We ran r²SCAN on YAlN2 in C2/m and found that its density is 4.994 g/cm³, its mean distance to the nearest neighbour is 2.053 Å, its lattice constant a is 5.513 Å, its lattice constant b is 10.09 Å, its lattice constant c is 5.326 Å and its β of the conventional cell is 104.4 °. We ran r²SCAN on AgIn6Sb in P4/mmm and found that its density is 7.532 g/cm³, its mean distance to the nearest neighbour is 3.216 Å, its lattice constant a is 4.788 Å, its lattice constant c is 8.832 Å and its mean distance from the Sb site to its 12 nearest neighbours is 3.358 Å. When Sb7GaP2As6 in Pmm2 is calculated with r²SCAN, the density is 5.161 g/cm³, the mean distance to the nearest neighbour is 2.574 Å, the lattice constant a is 3.895 Å, the lattice constant b is 7.898 Å, the lattice constant c is 14.99 Å and the mean distance from the Sb site to its 4 nearest neighbours is 2.829 Å. We ran PBEsol on HfTi2C4 in Immm and found that its density is 8.248 g/cm³, its mean distance to the nearest neighbour is 1.904 Å, its lattice constant a is 2.727 Å, its lattice constant b is 3.202 Å, its lattice constant c is 14.86 Å and its mean distance from the C site to its first shell of neighbours is 1.731 Å. When IrAsS in Pmn21 is calculated with r²SCAN, the density is 9.764 g/cm³, the mean distance to the nearest neighbour is 2.360 Å, the lattice constant a is 3.712 Å, the lattice constant b is 4.713 Å, the lattice constant c is 5.818 Å and the mean distance from the Ir site to its 6 nearest neighbours is 2.425 Å. Experimentally, IrAsS (pyrite-type derivative) has a density of 10.23 g/cm³ (298 K, X-ray density). When Y4CoTe3 in Cmmm is calculated with r²SCAN, the density is 5.873 g/cm³, the mean distance to the nearest neighbour is 2.807 Å, the lattice constant a is 8.934 Å, the lattice constant b is 12.22 Å, the lattice constant c is 4.132 Å and the mean distance from the Co site to its 6 nearest neighbours is 2.764 Å. When Ni3GeSe4 in Pmm2 is calculated with r²SCAN, the density is 5.924 g/cm³ and the mean distance to the nearest neighbour is 2.313 Å. We ran PBEsol on Hf2Zr4CoSn2 in Amm2 and found that its density is 9.161 g/cm³, its mean distance to the nearest neighbour is 2.791 Å, its lattice constant a is 3.420 Å, its lattice constant b is 13.67 Å, its lattice constant c is 7.898 Å and its mean distance from the Co site to its 6 nearest neighbours is 2.568 Å. We ran r2SCAN+rVV10 on ordered HfS0.2Se0.8Te in P3m1 and found that its density is 7.537 g/cm³, its mean distance to the nearest neighbour is 2.750 Å, its lattice constant a is 3.836 Å, its lattice constant c is 32.47 Å and its mean distance from the Hf site to its 6 nearest neighbours is 2.761 Å. We ran PBEsol on YMn2Sn2 in I4/mmm (remark: not the ground state) and found that its density is 7.328 g/cm³, its mean distance to the nearest neighbour is 2.698 Å, its lattice constant a is 4.068 Å, its lattice constant c is 11.95 Å and its mean distance from the Y site to its 8 nearest neighbours is 3.205 Å. When Pt2Pd2Fe5 in C2/m is calculated with PBEsol, the density is 12.43 g/cm³, the mean distance to the nearest neighbour is 2.567 Å, the lattice constant a is 11.13 Å, the lattice constant b is 3.740 Å, the lattice constant c is 5.967 Å and the β of the conventional cell is 108.4 °. When PrAg7O12 in Im-3 is calculated with r²SCAN, the density is 7.465 g/cm³, the mean distance to the nearest neighbour is 2.085 Å, the lattice constant a is 7.852 Å and the mean distance from the Pr site to its 12 nearest neighbours is 2.705 Å.